Within r2SCAN meta-GGA, a (101) film of NiFe (about 10 Å thick ({111} on the underlying cubic axes), with Ru for the outermost Fe) is found to have a work function of 5.23 eV.
Within DFT (PBE), a (110)-oriented niobium diarsenide surface (C2/m, no. 12) (9.3 Å film) is found to have a work function of 4.99 eV.
Within DFT (PBEsol), a (100)-oriented platinum digermanide surface (Pnnm, no. 58) (11.5 Å film) is found to have a work function of 4.80 eV.
Within vdW-DF-C09, a (100)-oriented ZrMoTe8 surface (P422, no. 89) (6.5 Å film) is found to have a work function of 4.85 eV.
Within RPBE, a (100)-cut slab of iridium oxide (about 11 Å thick, with Se for the outermost O) is found to have a work function of 4.84 eV.
Within optB88-vdW, a (11-20)-oriented ordered SnS0.5Se0.5 surface (R-3m, no. 166) (6.2 Å film) is found to have a work function of 4.19 eV.
Within DFT (PBEsol), the (11-20) surface of SnGeSb2 (R3m) (7.3 Å film) is found to have a work function of 4.60 eV.
Within DFT (PBEsol), a (001)-oriented gallium bismuthide surface (P4/nmm, no. 129) (14.1 Å film) is found to have a work function of 4.35 eV.
The (100) surface of HfTiN (Pmn21) (7.8 Å film) was studied in DFT-LDA, where its work function equals 2.90 eV.
a (11-20)-oriented Nb2CN surface (P-3m1, no. 164) (10.5 Å film) was studied in DFT (PBEsol), where its work function equals 4.11 eV.
a (110)-oriented ScHfCu2 surface (P4/mmm, no. 123) (9.0 Å film) was studied in DFT (PBEsol), where its work function equals 3.80 eV.
a (11-20)-oriented Tl2CO surface (P3m1, no. 156) (7.7 Å film) was studied in DFT-LDA (remark: doubtful), where its work function equals 5.34 eV.